{"formula": "monoclinic ZrO2", "sg": "P21/c", "case": "Ge on Zr's site next to Ta on Zr's site, in its lowest form at each charge", "xc": "HSE06", "remark": "not checked against measurements", "change in charged-state formation energy at EF = VBM, q = -1, hydrostatic ΔV/V = -1.5% [meV]": 72, "change in charged-state formation energy at EF = VBM, q = -1, hydrostatic ΔV/V = +1.5% [meV]": -56, "formation energy at -2% (001) biaxial strain relative to the unstrained crystal, charge state -1, Fermi level at the valence band maximum [meV]": 168, "formation energy at +2% (001) biaxial strain relative to the unstrained crystal, charge state -1, Fermi level at the valence band maximum [meV]": -213, "ΔE^f (q = -1, EF = Ev, σ ∥ [100], ε = -1%) [meV]": 62, "ΔE^f (q = -1, EF = Ev, σ ∥ [100], ε = +1%) [meV]": -65}
{"formula": "otherwise clean Si(001)-2×1 with a top layer of Ge", "case": "reaction SnH2* → SnH* + H* (decomposition of an adsorbed fragment; the group's H moves to a surface Ge atom that is bonded to its site) bridging neighbouring atoms of two dimers in one row (Ge and Ge), 2.36 nm² supercell", "xc": "transition-state theory on HSE06-D3(BJ)//r2SCAN+rVV10", "remark": "r2SCAN+rVV10 missed its lab check on barriers; the reference surface relaxed to a lower form", "lg(k/s⁻¹) for passage through the transition state at 400 °C": 8.5, "lg(k/s⁻¹) for passage through the transition state at 600 °C": 9.5, "lg(k/s⁻¹) for passage through the transition state at 800 °C": 10.1, "lg(k/s⁻¹) for passage through the transition state at 1000 °C": 10.5}
{"formula": "the reaction 2 MoOCl4(g) + 8/7 (CH3)2NNH2(g) → Mo2N(s) + 6/7 CO2(g) + 8/7 HCN(g) + 2/7 CO(g) + 1/14 N2(g) + 8 HCl(g)", "xc": "r2SCAN+rVV10//rev-vdW-DF2", "remark": "this method missed its lab check, putting depositions too far uphill", "electronic energy of reaction [eV]": 4.08, "ΔG at 200 °C with each gas at 1 bar [eV]": -1.58, "ΔG at 300 °C with each gas at 1 bar [eV]": -2.57, "ΔG at 400 °C with each gas at 1 bar [eV]": -3.56}
{"formula": "4H-SiC", "case": "Si self-interstitial (Si_i), 4H polytype, charge +1, spin 1/2, about C1 symmetry, nucleus: C with 5 Si at 1.86 to 2.04 Å, 2.0 Å from the atom with the most spin", "xc": "r2SCAN on HSE06 geometries", "remark": "this charge is never the stable one; probably depends on the cell's size; sensitive to the k-mesh", "spin-up minus spin-down electron count in the atom's Voronoi cell [electrons]": 0.026}
{"formula": "hydroxyl-terminated α-Al2O3(0001) at a bridging OH coverage of 15.3 nm⁻²", "case": "surface O atom (bonded to 2 Al, and to W of the adsorbate; 0.1 Å above the adsorbate-free surface's top heavy atom) beside the adsorbed product of the step O-H* + O-WCl4* → (O)2WCl3* + HCl (earlier: WCl5 binds at O-H and loses Cl as HCl), coverage 0.73 × 10¹⁴ cm⁻²", "xc": "PBEsol ΔSCF on r2SCAN+rVV10 geometries", "remark": "its lab check passed, but had no case like this; the product may have lower forms; less sure, as electrons probably drifted into a level that the hole pulls down", "O 1s BE (vs. E_vac of the adsorbate-free surface, one-point calibration to experiment) [eV]": 535.07, "O 1s relative binding energy (substrate line set to zero) [eV]": 0.73}
{"formula": "2H-WSe2", "sg": "P63/mmc", "case": "N on Se's site next to Nb on W's site, 2H polytype, at the measured lattice, charge -1, Cs symmetry, atom: the defect's N, with 2 W and 1 Nb as neighbours", "xc": "r2SCAN", "Einstein wavenumber ν̃_E in the stiffest direction with the remaining atoms held fixed [1/cm]": 582, "ν̃_E (intermediate-stiffness axis, all other atoms fixed) [1/cm]": 555, "ν̃_E (softest axis, all other atoms fixed) [1/cm]": 546}
{"formula": "bare rutile-phase SnO2(110) slab", "case": "reaction Sn* + CH3SH(g) → Sn(SCH3)* + H* (on O) at a top Sn atom (originally bonded to 5 O), 1.29 nm² surface cell", "xc": "RPBE//r2SCAN+rVV10", "remark": "not checked against measurements; sensitive to the slab's thickness", "reaction energy of ligand uptake [eV]": -1.15}
{"formula": "monoclinic HfO2", "case": "W substitutional on Hf paired with a La substitutional on Hf (W_Hf–La_Hf), ground-state structure at each charge state q", "xc": "r2SCAN", "remark": "the supercell may bias an open shell's anisotropy; not checked against measurements", "min eig(Pij), elastic dipole tensor, q = -1, EF − E_VBM = 0 (positive for expansion) [eV]": 12.4, "middle eigenvalue of the elastic dipole tensor, charge state -1, EF at the valence band maximum (positive for lattice expansion) [eV]": 15.1, "highest principal component of the elastic dipole tensor, P_max (charge state -1, Fermi level at the valence band maximum, positive for expansion of the host) [eV]": 22.4}
{"formula": "Bi on Ta's site in amorphous Ta50N32O18", "case": "mean over sites", "xc": "r2SCAN", "remark": "not checked against measurements; a learned potential made the glass", "substitutional energy with respect to bulk bismuth and bulk tantalum [eV]": 3.89}
{"formula": "(111) surface of SrF2", "case": "reaction Sr* + F* + HI(g) → SrI* + HF(g) at a top Sr atom (originally bonded to 7 F), 1.29 nm² surface cell", "xc": "ωB97M-V//r2SCAN+rVV10", "remark": "not checked against measurements", "reaction energy of ligand uptake [eV]": -0.29}
{"formula": "a-InGaO (In:Ga = 1:5)", "case": "Ga atom (neighbours O at 1.86, 1.91, 2.02 and 2.07 Å; nearest metal Ga at 2.82 Å; 1.81 Å from the defect) with the most spin in its sphere at an O vacancy with one H 3.3 Å away (charge 0; as H on metal; the missing O was bonded to 3 Ga; the metals nearest to the vacant site are Ga at 1.4 Å, Ga at 1.8 Å, Ga at 2.2 Å, Ga at 3.2 Å and Ga at 3.6 Å)", "xc": "HSE06 on r2SCAN geometries", "remark": "not checked against measurements; a learned potential made the glass; this method's Ga and In couplings were 30 to 70% too small in two measured radicals; the isotropic part lacks core polarization; this form is never the stable one in HSE06", "Ga-69 isotropic HFCC [MHz]": 1801, "smallest-magnitude principal value of the ⁶⁹Ga hyperfine tensor [MHz]": 1737, "intermediate-magnitude principal value of the ⁶⁹Ga hyperfine tensor [MHz]": 1738, "largest-magnitude ⁶⁹Ga A-tensor principal component [MHz]": 1929}
{"formula": "gaseous WOS", "case": "name: oxosulfidotungsten", "xc": "binary-encounter-Bethe (BEB) theory on G0W0 levels//ωB97X-D3(BJ)", "remark": "not checked against measurements; a ground state's spin is unsure; spin-contaminated", "total ionization cross section at an incident electron energy of 70 eV [Å²]": 11.0, "total ionization cross section at an incident electron energy of 100 eV [Å²]": 10.5, "total ionization cross section at an incident electron energy of 200 eV [Å²]": 8.21, "total ionization cross section at an incident electron energy of 500 eV [Å²]": 4.79, "total ionization cross section at an incident electron energy of 1000 eV [Å²]": 2.90}
{"formula": "amorphous 4:1:1 indium-gallium-zinc oxide", "case": "O atom (of a hydroxyl; neighbours In at 2.20 Å (which has 6 O), In at 2.21 Å (6 O), In at 2.38 Å (5 O); H at 0.967 Å; 0.97 Å from the defect) at interstitial H (charge +1; as a hydroxyl; nearest metals In at 2.6 Å, In at 2.7 Å, In at 2.7 Å, In at 3.0 Å and In at 3.1 Å)", "xc": "HSE06 ΔSCF on r2SCAN geometries", "remark": "a learned potential made the glass; without the cell's charged background, about 0.2 eV higher per unit of positive charge", "O 1s binding energy relative to the average for oxygen in the defect-free film [eV]": 2.34}
{"formula": "one Sc atom on substrate-free monolayer 1H-WS2 with a W-centred vacancy including three of its first-shell S atoms (cut from the top face)", "case": "at its adsorption site for approach from above, sheet supercell of 77 atoms", "xc": "HSE06+rVV10 on r2SCAN+rVV10 geometries", "energy of the highest occupied state referenced to the atom-side vacuum level [eV]": -5.77, "lowest unoccupied eigenvalue aligned to the electrostatic vacuum potential on the atom's side [eV]": -5.09}
{"formula": "Ti(0001) with a terrace Br coverage of 0.8 nm⁻²", "case": "etch step *Ti + *Br → TiBr(g) (the Ti is an adatom, and takes Br from the terrace), 1.19 nm² surface cell", "xc": "r2SCAN+rVV10", "remark": "not checked against measurements; r2SCAN+rVV10's magnetism here may be an artefact; the open-shell product is less sure; the saddle may be that of another motion", "overall activation energy with desorption included, taken as the largest climb from any state to a later one [eV]": 4.59}
{"formula": "diffusion of the pair of substitutional S and a vacancy on Si sites along the coincidence interface of C54 TiSi2(001) with two sheets of graphene", "case": "matched at 1:4 surface cells, rotated by 0.1°, graphene strained by -2.8% and -3.4%, with a the shortest axis and c the longest", "xc": "r2SCAN+rVV10", "remark": "the same calculation in r2SCAN missed its lab check; an idealized interface", "point-defect segregation energy from bulk TiSi2 (negative if exothermic) [eV]": -3.03}